We ran harmonic transition-state theory on r²SCAN+rVV10//rev-vdW-DF2 on the reaction HCOOH* → COOH* + H* on Mo(321) precovered with 10.8 F per nm² (1.11 nm² cell) (remark: the same calculation in rev-vdW-DF2 missed its lab check on clean surfaces' barriers; any barrier to entering the layer is left out) and found that its log10 of the unblocked reaction probability per gas-surface encounter at 300 °C (no blocking by the layer) is -2.5.
We ran hybrid DFT (HSE06) on boron at the beryllium position (B_{Be}) in wurtzite beryllium oxide (total magnetic moment 0 μB for q = +1 and 1 μB for q = 0) (remark: one charge is never the lowest (negative U); such energies were too low in their lab check) and found that its vertical excitation energy from the defect level to the CBM, initial charge state 0 is 5.31 eV and its vertical photoluminescence energy for hole capture at charge 0 is 4.25 eV.
When oxygen vacancy (V_O) close to the interface between amorphous La2O3 and amorphous SiO2 (at a depth of 4.9 Å in amorphous La2O3 from interface 2, 4-fold coordinated by La) is calculated with hybrid DFT (HSE06) (remark: one site in one model; the defect moves or rebonds away from this site), the net spin polarization N↑ − N↓ in charge state +2 is 0.00 μ_B and the d(La–La), shortest across the vacancy in the +2 charge state is 3.69 Å.
We ran HSE06 on r²SCAN geometries on an O atom (neighbours Ga at 1.86 Å (which has 4 O), In at 2.10 Å (4 O), In at 2.12 Å (5 O); 2.66 Å from the defect) at an O vacancy holding one H (charge 0; as H on metal; the missing O was bonded to 1 In, 1 Ga and 1 Zn; nearest metals Ga at 1.7 Å, Zn at 2.2 Å, In at 2.3 Å, Ga at 2.8 Å and Ga at 3.3 Å) in amorphous InGaZnO4 of low density (5.53 g/cm³) (remark: a learned potential made the glass; it may ionize in a larger cell; this form is never the stable one in HSE06) and found that its s contribution to the local spin moment in the PAW sphere is 0.010 electrons and its α minus β p-electron population in the atom's PAW sphere is 0.061 electrons.